| Compound | Case | Functional | Remark | Ru-O distance in the transition state (breaking bond) [Å] | Magnitude of the transition state's imaginary frequency (rigid slab) [cm-1] | Net Bader charge on the adsorbate in the transition state [e] | Zero-point correction to the forward barrier [eV] |
|---|---|---|---|---|---|---|---|
| reaction RuO(chd)* → Ru(chd)* + O* on Ru(0001) | chd: 1,3-cyclohexadiene | rev-vdW-DF2 | the barrier may be far too high, as the path may not begin at the reactant's lowest pose | 2.63 | 44 | -0.59 | 0.06 |